{"formula": "AlGa2PAs2", "sg": "C2/m", "xc": "PBEsol", "bulk modulus [GPa]": 88}
{"formula": "monoclinic Ca2InLaS3Se", "sg": "Pm, monoclinic", "xc": "PBEsol", "bulk modulus [GPa]": 51}
{"formula": "monoclinic S6SeTeW4", "sg": "Pm, monoclinic", "xc": "MACE-MPA-0+D3(BJ) (machine-learned potential)", "bulk modulus [GPa]": 66}
{"formula": "tetragonal CaSr8", "sg": "I4/mmm, tetragonal", "xc": "PBEsol", "bulk modulus [GPa]": 13}
{"formula": "orthorhombic AlCuSSe", "sg": "Ama2, orthorhombic", "xc": "PET-MAD-S 1.6 (machine-learned potential)", "bulk modulus [GPa]": 71}
{"formula": "Ba3Au4Cu2", "sg": "C2/m", "xc": "PBEsol", "bulk modulus [GPa]": 53}
{"formula": "In6Al3GaP4As6", "sg": "Pm", "xc": "MACE-MPA-0 (machine-learned potential)", "bulk modulus [GPa]": 64}
{"formula": "orthorhombic CdHg3SSe3", "sg": "Amm2, orthorhombic", "xc": "r2SCAN", "bulk modulus [GPa]": 52}
{"formula": "tetragonal As2SeSiY4", "sg": "I-4m2, tetragonal", "xc": "MACE-MPA-0 (machine-learned potential)", "bulk modulus [GPa]": 71}
{"formula": "tetragonal Ga3In4N7", "sg": "I-4m2, tetragonal", "xc": "GFN1-xTB (tight binding)", "bulk modulus [GPa]": 86}
{"formula": "orthorhombic AgF5Zn2", "sg": "Cmcm, orthorhombic", "xc": "PET-MAD-S 1.6 (machine-learned potential)", "bulk modulus [GPa]": 69}
{"formula": "tetragonal Ni2TaV5", "sg": "P-4m2, tetragonal", "xc": "PET-OMat-S (machine-learned potential)", "bulk modulus [GPa]": 182}
{"formula": "tetragonal LuMgNO", "sg": "P4/mmm, tetragonal", "xc": "HSE06", "bulk modulus [GPa]": 169}
{"formula": "hexagonal Al5La3Ni", "sg": "P-62m, hexagonal", "xc": "PET-OMat-S (machine-learned potential)", "bulk modulus [GPa]": 62}
{"formula": "La8AgCu2", "sg": "C2/m", "xc": "PBEsol", "bulk modulus [GPa]": 37}
{"formula": "rhombohedral Ag5Cu3", "sg": "R3m, rhombohedral", "xc": "PBEsol", "bulk modulus [GPa]": 131}